Calculated properties

yttrium scandium nitride YScN2 [R-3m, rhombohedral], (10-10) slab, 5.7 Å slab; PBEsol; work function 3.42 eV
Pd7Al3 [C2/m], (110) surface, 7.7 Å film; r2SCAN; density of states within about 0.2 eV of the Fermi energy 0.320 states/eV per atom
indium aluminum oxide In3AlO6 [P-6m2, hexagonal]; PBEsol; heat of formation -1.91 eV per atom
rubidium strontium zinc selenide Rb2SrZn2Se4 [C2/m, monoclinic]; MACE-MPA-0 (machine-learned potential); Debye temperature from elastic constants 175.5 K
Ca2VIr3 [P63/mmc]; PBEsol; heat of formation -0.44 eV per atom
strontium phosphide Sr2P [R-3m, rhombohedral], (11-20) slab, 8.8 Å slab; HSE06 (remark: doubtful: the gap is so narrow that the bands may be crossed or inverted); calculated Eg 0.10 eV
GeSb4S7 [P21/m, monoclinic], P replacing S (site 6 of 7), 1/28 substitution; LDA (remark: doubtful: it includes the strain energy of another functional's geometry); energy of substitution 1.91 eV
intermetallic Sn2HgBi2 [P-1, triclinic], (001) slab, 17.2 Å slab; LDA; density of states within about 0.2 eV of the Fermi energy 0.460 states/eV per atom